Calculated properties

Compound  Symmetry  Theory  Result
Zn2Mg5O7  #12  HSE06  mean atomic volume 9 Å3/atom
Sr7CrTa4V4O24  Cmm2  r2SCAN+U  magnetic moment 0.0 μB/atom